| Compound | Symmetry | Method | Result |
|---|---|---|---|
| LiCuSnS3 | P21/m | r²SCAN | energy spacing of the two uppermost valence bands 0.25 eV |
| La5BiTe5 | C2/m | r²SCAN+rVV10 | DOS at EF with SOC 0.38 per eV per atom |
| AgCuCd2F8 | P-1 | r²SCAN | total magnetic moment per atom 0.00 μB/atom |
| CoSn4 | Fdd2 | r²SCAN | L* (CIELAB colour) 85; CIE a* -1; b* value -1; chroma C* 1 |
| TiGeVO6 | P42nm | r²SCAN+U | K/G 1.79; longitudinal wave velocity 8.98 km s⁻¹; transverse sound velocity 5.08 km s⁻¹; mean sound velocity vm 5.65 km s⁻¹; Debye characteristic temperature 784 K; minimal lattice thermal conductivity (k_min) 2.3 W/m-K |
| Rb4TeSe | P4/mmm | r²SCAN+rVV10 | average electron effective mass 0.33 m_e |
| SbCl4F | I-4 | r²SCAN+rVV10 | principal component of the electric field gradient at the antimony site -14.7 ×10²¹ V/m²; antimony electric field gradient (EFG) asymmetry parameter 0.88; Sb NQCC (absolute value) 193 MHz; highest Sb NQR frequency 52.1 MHz; principal component of the electric field gradient at the fluorine site 19.1 ×10²¹ V/m²; fluorine electric field gradient (EFG) asymmetry parameter 0.10 |
| YZnAsO | R-3m | r²SCAN | average electron effective mass 0.76 m_e |
| Ta3WTe2S6 | Imm2 | r²SCAN+rVV10 | Ta-5d N(EF) per eV per Ta atom 1.17; W-5d N(EF) per eV per W atom 0.70; Te-5s N(EF) per eV per Te atom 0.012; Te-5p N(EF) per eV per Te atom 0.40; S-3p N(EF) per eV per S atom 0.15 |
| solongoite (Ca2[B3O4(OH)4]Cl) | - | r²SCAN + SOC | valence-band spin splitting 0.00 meV; k-linear spin-splitting coefficient of the valence band 0.00 eV Å; conduction-band spin splitting 0.00 meV; conduction-band spin-splitting constant α 0.00 eV Å |
| C20H16 | P-1 | r²SCAN+rVV10 | shortest C–H bond length 1.07 Å; closest C–C contact distance 1.21 Å |
| Heusler Fe2TiSb | - | r²SCAN | V/N 13.9 Å^3/atom |